Calculated properties

Mn_3 on clean NiSi(010) (space group Pnma, b shortest), most stable isomer identified, with any surface reaction by r²SCAN+rVV10 (remark: may include a change of the surface itself; it reacts with the surface, and a lower structure may well be missing; its magnetic state differs between methods; the thin slab distorts; the surface is metastable, as it has a lower form) → shortest Mn-Mn distance within the cluster 2.87 Å, shortest distance to a surface Si atom 2.44 Å, net Bader charge on the cluster 1.94 e, net Hirshfeld spin moment on the cluster 11.8 μB, adhesion energy against the free cluster frozen in this shape (positive if bound) 10.66 eV
supported Mn_4 cluster on bare RuO2(110), most stable three-dimensional or standing geometry by DFT (PBEsol) (remark: the slab's magnetism may be an artefact) → shortest Mn-Mn distance within the cluster 2.30 Å, shortest distance to a surface O atom 1.78 Å, net Bader charge on the cluster 2.63 e, net Hirshfeld spin moment on the cluster 4.8 μB, adhesion energy against the free cluster frozen in this shape (positive if bound) 10.79 eV
Mn_2 cluster on the bare CoSi2(111) surface, Si-Co-Si trilayer termination, lowest-energy flat-lying configuration by r²SCAN+rVV10 → shortest Mn-Mn distance within the cluster 2.66 Å, shortest distance to a surface Co atom 2.34 Å, net Bader charge on the cluster 1.14 e, net Hirshfeld spin moment on the cluster 0.9 μB, adhesion energy against the free cluster frozen in this shape (positive if bound) 7.04 eV